DFT results

At the LDA level, Si(111) with coverages θ_I = 2/3 and θ_H = 1/3 at strain ε = −1% shows an E$_{graft}$ of -0.484 eV per site.